manganese tin sulfide Mn₂SnS₄ (space group Cmmm, orthorhombic) / PET-OMat-S (machine-learned potential) / min. optical phonon freq. at Γ (imag. as negative): 74.60 cm⁻¹
CsGaS2 (space group R-3m), on the lattice of CsScS2 / r²SCAN / min. optical phonon freq. at Γ (imag. as negative): 46.10 cm⁻¹ / ε_∞ (isotropic average): 5.851 / long-wavelength refractive index n_∞ averaged over polarisation directions: 2.419
Mg₂Cd₃S₄Se (space group R3m, rhombohedral), biaxially strained by -1.5% in the (101̄0) plane / PBEsol / min. optical phonon freq. at Γ (imag. as negative): 25.15 cm⁻¹
BeZn₂STe₂ (space group P6₃mc, hexagonal) / r²SCAN / min. optical phonon freq. at Γ (imag. as negative): 30.76 cm⁻¹ / κ_l,avg (300 K): 10.06 W/m·K / lattice thermal conductivity perpendicular to the c axis at 300 K: 11.21 W/m·K / c-axis component of the lattice thermal conductivity tensor at 300 K: 7.750 W/m·K / mean κ_lat of the monoisotopic crystal at T = 300 K: 10.46 W/m·K